{"formula": "BaIrGe₃", "sg": "I4mm, no. 107", "case": "(001) face", "xc": "the study of adsorption in HSE06 (starting from r2SCAN's structures)", "remark": "on one of two sides that nearly tie", "DFT-HSE06 adsorption energy of atomic oxygen [eV]": 0.11, "HSE06 adsorption energy difference ΔE_C* − ΔE_O* [eV]": 2.969}
{"formula": "thoreaulite (SnTa₂O₆)", "case": "Co at an interstitial site", "xc": "the study of a defect (r2SCAN, against HSE06's band edges)", "defect formation enthalpy at mid-gap EF under the growth conditions most favourable to the defect [eV]": 1.43, "ΔEf of the interstitial (EF at mid-gap, μ of the pure element) [eV]": 1.43}
{"formula": "AgCuCdSiS₄", "sg": "I4̄, no. 82", "xc": "HSE", "enthalpy of formation [eV atom⁻¹]": -0.61}
{"formula": "Hf₅Pt", "sg": "P4/mmm, no. 123", "xc": "r2SCAN+rVV10", "magnetic moment [μ_B/atom]": 0.00}
{"formula": "Nb₁₀C₇", "sg": "C2/m, no. 12", "case": "(131) face", "xc": "LDA", "vacuum work function [eV]": 3.83}
{"formula": "TlLaHfO₄", "sg": "P4/nmm, no. 129", "xc": "G0W0@r2SCAN", "quasi-particle gap from single-shot GW [eV]": 3.48}
{"formula": "Heusler Co₂ZrSn", "case": "(111) face", "xc": "r²SCAN", "specific surface energy [J/m²]": 2.20}
{"formula": "Ag₈FeSb₇S₈", "sg": "Cm, no. 8", "xc": "r2SCAN+rVV10", "volume per atom [Å³ per atom]": 25.8}
{"formula": "LaThCo4", "sg": "F-43m", "case": "no spin", "xc": "r²SCAN", "enthalpy of formation [eV atom⁻¹]": 0.12}
{"formula": "Cs₂SrBr₄", "sg": "I4/mmm, no. 139", "xc": "TDDFT on the F centre (PBE0, in an embedded cluster)", "average TD-DFT excitation energy of the F-center absorption band [eV]": 1.86, "TD-DFT energy of the lowest component of the F-centre absorption band [eV]": 1.752, "F-center band splitting (TDDFT) [eV]": 0.31}
{"formula": "lithium orthotellurate", "sg": "R3̄, no. 148", "xc": "HSE", "magnetic moment [μ_B/atom]": 0.00}
{"formula": "PbTi₂O₆", "sg": "Pbcn, no. 60", "xc": "r²SCAN", "magnetic moment [μ_B/atom]": 0.00}
{"formula": "quartz (silicon dioxide)", "sg": "P3₂21, no. 154", "case": "F substituting for O", "xc": "r2SCAN, against HSE06's band edges", "EC − ED [eV]": 2.56, "depth of the deepest energy level introduced by fluorine [eV]": 2.56, "acceptor ionization energy [eV]": 5.22}
{"formula": "Pd8SbAs2", "sg": "C2/m", "xc": "r²SCAN", "D_calc [g/cc]": 10.68, "energy above the convex hull of competing phases [meV per atom]": 11, "atomisation energy per atom [eV atom⁻¹]": 4.13, "Fermi-level density of states [per eV per atom]": 0.33}
{"formula": "FeCo₃Ni₃", "sg": "P6₃/m, no. 176", "case": "(0001) face", "xc": "RPBE", "RPBE ΔE_ads(*H) [eV]": -0.41, "OH adsorption energy (RPBE) [eV]": -0.14, "energy of adsorption of H minus that of OH using the Hammer–Hansen–Nørskov revised PBE (RPBE) functional [eV]": -0.27}
{"formula": "KAg₂In₃", "sg": "P6/mmm, no. 191", "xc": "r²SCAN", "volume per atom [Å³ per atom]": 25.4}
{"formula": "zirconium silicon selenide", "sg": "P4/nmm, no. 129", "xc": "r²SCAN", "enthalpy of formation [eV atom⁻¹]": -1.21}
{"formula": "Cu₂ZnIn₂S₅", "sg": "Cm, no. 8", "xc": "an optimally tuned hybrid with spin-orbit coupling", "computed VBM–CBM gap [eV]": 1.36}
{"formula": "Ta₂₄W₇Pt", "sg": "Fm3̄m, no. 225", "xc": "r²SCAN", "magnetic moment [μ_B/atom]": 0.00}
{"formula": "Sc₄P₃Te", "sg": "P6₃/mmc, no. 194", "xc": "r2SCAN+rVV10", "D_calc [g/cc]": 4.14, "energy above the convex hull of competing phases [meV per atom]": 1, "atomisation energy per atom [eV atom⁻¹]": 5.43, "Fermi-level density of states [per eV per atom]": 0.19}
{"formula": "stannite copper cadmium germanium sulfide", "xc": "r2SCAN+rVV10", "magnetic moment [μ_B/atom]": 0.00}
{"formula": "Ba₂BiInSe₅", "sg": "Cmc2₁, no. 36", "xc": "r²SCAN", "high-frequency dielectric constant ε∞ (r2SCAN)": 7.35}
{"formula": "Si₂BAs", "sg": "I4̄2d, no. 122", "case": "N at an interstitial site", "xc": "the study of a defect (r2SCAN, against HSE06's band edges)", "defect formation enthalpy at mid-gap EF under the growth conditions most favourable to the defect [eV]": 3.87, "ΔEf of the interstitial (EF at mid-gap, μ of the pure element) [eV]": 1.32}
{"formula": "Pr₂BeSb₄", "sg": "P4̄m2, no. 115", "xc": "r²SCAN", "bulk modulus B0 [GPa]": 66}